Within DFT (PBEsol), LiBC4P4 [No. 215] is found to have a cell volume per atom of 27.8 Å³/atom. KFePb2O6 [No. 146] was studied in MACE-MPA-0 (machine-learned potential) (remark: not the ground state; doubtful: it relaxed to a cell whose proportions differ from the given one's by over 8%; without LO-TO splitting), where its top zone-centre optical mode equals 546 cm⁻¹. CdSb2PbO6 [No. 146] was studied in SevenNet-l3i5 (machine-learned potential), where its Voigt–Reuss–Hill shear modulus equals 9.23 GPa, its Hill Young's modulus EH equals 25.38 GPa, its single-crystal elastic constant C11 equals 89.50 GPa, its single-crystal elastic constant C12 equals 55.91 GPa, its single-crystal elastic constant C13 equals 7.48 GPa and its single-crystal elastic constant C33 equals 37.33 GPa. MgPbF6 [No. 225] was studied in PET-MAD-S 1.6 (machine-learned potential), where its E_f equals -2.76 eV/atom. Within HSE06 hybrid DFT, PtS (platinous sulfide) [No. 131] (applied [001]–[100] shear of +0.75%) is found to have a calculated smallest valence-to-conduction band gap at the same k-point of 1.767 eV. As measured, unstrained PtS (P42/mmc) has an optical gap of 0.8 eV (298 K). Within DFT (PBEsol), MgNi2Ga [No. 123] is found to have a bulk modulus K of 121 GPa. HfTiRuPtSb2 [No. 9] (under uniaxial strain of +2.4% in the [010] direction) was studied in r2SCAN meta-GGA, where its frequency of the lowest Γ-point optical mode (negative values denote imaginary frequencies) equals 91.71 cm⁻¹. Within r2SCAN meta-GGA, CuAlSe2 [P42/m] (+2.25% biaxial strain in the (001) plane, other dimensions held) is found to have a calculated energy band gap of 2.85 eV. In experiments on unstrained CuAlSe2 (I-42d), the band gap is 2.67 eV (direct). Zr2VIn [P4/mmm] was studied in PET-OMat-S (machine-learned potential) (remark: without LO-TO splitting), where its top zone-centre optical mode equals 195 cm⁻¹. Within HISS, Y2CuAl [No. 225] is found to have a single-crystal elastic constant C44 of 52.10 GPa, a VRH Poisson's ratio of 0.241, a longitudinal acoustic velocity (polycrystalline average) of 5.078 km/s, a vt (polycrystal) of 2.965 km/s and a Debye temperature from elastic constants of 344.3 K. Within r2SCAN meta-GGA, AgCuIn2S2Te2 [No. 5] is found to have a mean S–neighbor distance (4 nearest neighbors) of 2.492 Å. Within PET-OMat-S+D3(BJ) (machine-learned potential), Cd5S2SeTe2 [No. 119] is found to have a bulk modulus K of 49 GPa.